Calculated properties

BSE on r²SCAN gives HBrO in P2<sub>1</sub>2<sub>1</sub>2<sub>1</sub>, No. 19 (element: O) an energy of the first O K-edge peak below the conduction band minimum (BSE) of 1.7 eV and a X-ray linear dichroism (XLD) at the oxygen K edge of 8.661 Mb.